crystal; symmetry; system; experiment; theory; remark; result
tetragonal ordered SrZr0.5Ti0.5N2; P4mm, tetragonal; -; -; PET-MAD-S 1.6 (machine-learned potential); without LO-TO splitting; top zone-centre optical mode 781 cm⁻¹
cubic Kr; Fm-3m, cubic; external pressure of 1 GPa; -; rVV10; doubtful; harmonic mean of the directional hole effective masses 1.330 m_e
tetragonal TaPt4Ni4; I4/mmm, tetragonal; -; -; r2SCAN meta-GGA; -; net magnetization 0.25 μ_B/atom
C6Al2Cl10N2S4; P-1; -; -; DFT-LDA; -; theoretical bandgap 0.84 eV
rhombohedral Y6RuO12; R-3, rhombohedral; -; -; MACE-MPA-0 (machine-learned potential); -; "elastic constant C44 66.00 GPa; Hill-averaged Poisson ratio 0.307; isotropic aggregate V_P 6.455 km s⁻¹; v_t (polycrystal) 3.408 km s⁻¹; θ_D from the mean sound velocity 472.7 K"
trigonal SnMo3S2Se4Te2; P3m1, trigonal; -; -; rev-vdW-DF2; -; density of states N(E) averaged over approximately E_F ± 0.4 eV 0.215 states/eV per atom
Cu3AsSe4; I-42m; +1.8% shear strain between [100] and [001]; unstrained Cu3AsSe4 (I-42m): band gap 0.88 eV (298 K); AM05; -; theoretical bandgap 0.00 eV
trigonal ordered Zn0.5Hg0.5S0.25Se0.75; P3m1, trigonal; +2.4% biaxial (0001) strain at constant perpendicular cell length; -; r2SCAN meta-GGA; -; "total energy per atom referenced to zero strain 10.76 meV atom⁻¹; mean in-plane stress (negative in compression) 2.781 GPa"
cubic HgSnBi2; Fm-3m, cubic; with the lattice vectors of CdSnBi2; -; r2SCAN meta-GGA; -; "density of states N(E) averaged over approximately E_F ± 0.2 eV 0.636 states/eV per atom; average electron speed at the Fermi level 8.603 10⁵ m/s"
trigonal Al6NP4As; P3m1, trigonal; external pressure of 4 GPa; -; rSCAN; -; volume 18.4 Å^3/atom
BiAlO3; P21/m; -; -; RS-DDH; -; theoretical bandgap 4.44 eV
SrBiO3; P21/c; +0.75% shear strain between [100] and [010]; -; DFT (PBEsol); -; "total energy per atom referenced to zero strain 0.168 meV atom⁻¹; shearing stress (τ) 0.459 GPa"
orthorhombic ordered Cd0.2Hg0.6Mg0.2Se; C222, orthorhombic; -; -; DFT-LDA; doubtful: it includes the strain energy of another functional's geometry; formation energy per atom -0.45 eV/atom
tetragonal CuGe4Se3Te2; I4mm, tetragonal; external pressure of 2 GPa; -; r2SCAN meta-GGA; -; volume change -3.877 %
In5AgSeS7; R3m; -; -; vdW-DF-cx; -; density of states N(E) averaged over approximately E_F ± 0.4 eV 0.246 states/eV per atom
triclinic SrAu2BiF8; P-1, triclinic; -; -; vdW-DF-cx; -; density of states N(E) averaged over approximately E_F ± 0.4 eV 0.433 states/eV per atom